Simulation summary

Compound  Space group  Case  Theory  Remark  Result
β-Si3N4  P63/m  B on Si's site next to C on Si's site, net spin 2 μB at charge +1 and 1 μB at charge 0, in a metastable form at charge 0  HSE  such values missed their lab check  emission width at 0 K (electron capture at charge +1) 0.67 eV
tungsten substituting for hafnium near the interface of amorphous HfO₂ on amorphous SiO₂  -  0.3 Å into the amorphous HfO2 from interface 2, at a site bonded to 7 O, Fermi level at the VBM of amorphous HfO2, against bcc W and hcp Hf  HSE  one site in one model; a hybrid's energy for a metal is a doubtful reference; not checked against measurements  formation energy (charge 0) 6.24 eV; formation energy (charge -1) 10.30 eV
dissociation step CO(a) → C(a) + O(a) on Mo(110) with a pre-existing adlayer of 8.9 Cl atoms per nm²  -  cell cross-section 1.12 nm^2  optB88-vdW//rev-vdW-DF2  not checked against measurements; the surface itself rearranges; the layer rearranges into a higher form than its reference, and a lower one may exist  reaction energy (each species adsorbed separately) -1.44 eV
HfZrO₄  Pc  Ga_Hf-Si_Hf pair, polar orthorhombic phase, Hf and Zr in alternate (001) planes, charge 0, spin 1/2, about C1 symmetry, nucleus: Zr with 7 O at 2.04 to 2.33 Å, 3.45 Å from the atom with the most spin  DD-PBE0 on HSE06 geometries  a lower, rearranged state exists  net spin on the atom (in its Voronoi cell) -0.002 electrons
wurtzite GaN  -  Cd_Ga-In_Ga pair, charge +1, spin 1, about C1 symmetry, nucleus: N with 3 Ga at 1.93 to 1.95 Å and 1 Cd at 2.20 Å, 3.54 Å from the atom with the most spin  DD-PBE0 on HSE06 geometries  -  isotropic ¹⁴N hyperfine coupling a 5.40 MHz; axial ¹⁴N hyperfine coupling b (A∥ = a + 2b) 7.94 MHz; quadrupole coupling eQVzz/h of ¹⁴N 1.99 MHz; net spin on the atom (in its Voronoi cell) 0.345 electrons
(100) slab in vacuum with 6 cation layers cleaved from bulk θ-Al₂O₃ (space group C2/m)  -  1 substitutions of 2 N for 3 O on each face per 33 Å² cell, 2×1 supercell, hkl referred to 11.8 × 2.9 × 5.6 Å  r²SCAN on r²SCAN+rVV10 geometries  not checked against measurements  surface energy (mean of both faces, relative to the crystal and free NH3 and H2O at 0 K) 4.5 J/m2; energy relative to the bulk α (corundum, R-3c) phase and free NH3 and H2O at 0 K 814.8 meV per cation; energy of the crystal that it was cut from relative to the bulk α (corundum, R-3c) phase 54.6 meV per cation; energy change from the bare film (per 3 O replaced by 2 N, taking up NH3 and giving off H2O, negative if favorable) 7.503 eV; magnitude of the difference between its faces' vacuum levels 0.00 eV
gas-phase dissociative electron attachment e⁻ + Y(OEt)3 → Y(OEt)2 + OEt⁻  -  -  B2GP-PLYP-D3(BJ)//ωB97X-D3(BJ)  not checked against measurements  thermochemical threshold energy at 0 K 3.11 eV
amorphous-phase ZrF₄  -  top Zr atom (originally bonded to 6 F) carrying 2 PMe3, 1.39 nm^2 surface supercell  r²SCAN+rVV10  a state may be metastable; one site of one small amorphous model  Bader charge of the Zr atom 2.72 e; total Bader charge of the ligands 0.44 e; outward displacement of the Zr atom 0.02 Å; length of the Zr atom's shortest bond to the surface 2.11 Å; number of the Zr atom's remaining bonds to the surface 5
InGaAs2  -  recoiling In atom, CuAu-ordered zinc blende structure, bonded to 4 As, 144-atom cell at 0 K, kicked about 3° off [001], 50° from pointing at a bonded neighbour, on a line that passes 2.0 Å from the As atom 1.7 Å ahead, one trajectory after a recoil of 18.8 eV  r²SCAN  not checked against measurements  potential energy over the perfect crystal's (at the trajectory's highest frame) 14.08 eV
clean Ge(001)-(2×1)  -  reaction BH3(g) → BH2* + H* (dissociative adsorption; BH2 goes to the B atom and H to the Ge atom) at the two atoms of one dimer (bare Ge and bare B), periodic surface cell, 2.56 nm²  r²SCAN+rVV10  this method missed its lab check on barriers; a higher saddle may lie on the way; a lower path may exist; the saddle covers only a later part of the step; the saddle covers only part of the step  reverse barrier 0.13 eV
bare AlN(10-10)  -  ordered monolayer of the sulfonic acid C10H5F17O3S (R-SO3H → RSO3* + H*, R = 1H,1H,2H,2H-perfluorodecyl, H* on a surface anion), 2.16 molecules per nm², 1 per cell  optB88-vdW on rev-vdW-DF2 geometries  this kind of calculation missed its lab check; such changes were mostly too negative  change in work function on coating (the step in the vacuum level, with no band bending) -0.48 eV
o-HfO₂  Pca2₁  Mg_Hf-N_O pair, charge +2, spin 1/2, on the O site with 3 Hf at a mean 2.10 Å, about C1 symmetry, nucleus: N with 2 O at 1.34 to 1.36 Å, 1 Mg at 2.29 Å and 1 Hf at 2.31 Å, part of the defect and with the most spin  HSE  the electron may be partly the host's own  net p spin on the atom (in its PAW sphere) 0.432 electrons
RhCl(PF₃)₂* + BH₂* → Rh(PF₃)₂* + BH₂Cl* on Rh(100)  -  -  harmonic transition-state theory on rev-vdW-DF2  this method missed its lab check on barriers; a bond is so stretched that an adsorbate may be little more than its pieces; only an estimate, as no saddle converged; further bonds break past the saddle  log10 of the forward rate constant in s⁻¹ (200 °C, per site at unit coverages) 2.1; log10 of the forward rate constant in s⁻¹ (300 °C, per site at unit coverages) 3.9; log10 of the forward rate constant in s⁻¹ (400 °C, per site at unit coverages) 5.2
NbC  Fm-3m  Bi on Nb's site  RPBE on r²SCAN geometries  not checked against measurements; the ideal crystal is unstable in this method  solution energy (against bulk Bi and bulk Nb) 7.31 eV
amorphous ternary oxide containing gallium and zinc in a mole ratio of 1 to 1  -  Ga atom (neighbours O at 1.81, 1.88, 1.90 and 2.25 Å; H at 1.66 Å; nearest metal Zn at 2.75 Å; 1.66 Å from the defect) at an O vacancy holding one H (charge -1; as H on metal; the missing O was bonded to 2 Ga and 1 Zn; nearest metals Zn at 1.7 Å, Ga at 1.9 Å, Zn at 2.5 Å, Zn at 3.0 Å and Ga at 3.1 Å)  r²SCAN  not checked against measurements; a learned potential made the glass; metals trap two of the electrons; includes a lasting rearrangement of the glass; without the cell's charged background, about 0.2 eV higher per unit of positive charge; with the core hole its sign may differ  initial-state Ga 1s binding-energy shift (relative to its element's mean in the defect-free film) 0.02 eV; initial-state Ga 1s binding-energy shift (relative to the same atom without the defect) -0.10 eV
monoclinic ZrO2  P21/c  La on Zr's site next to Ta on Zr's site, charge +1, spin 1/2, about C1 symmetry, nucleus: O with 1 Ta at 2.02 Å, 1 Zr at 2.08 Å, 1 O at 2.09 Å and 1 La at 2.40 Å, 2.09 Å from the atom with the most spin  HSE  a lower, rearranged state exists  isotropic ¹⁷O hyperfine coupling a -58.3 MHz; axial ¹⁷O hyperfine coupling b (A∥ = a + 2b) -65.6 MHz; quadrupole coupling eQVzz/h of ¹⁷O -6.02 MHz; field-gradient asymmetry η 0.69; net spin on the atom (in its Voronoi cell) 0.392 electrons; net s spin on the atom (in its PAW sphere) 0.010 electrons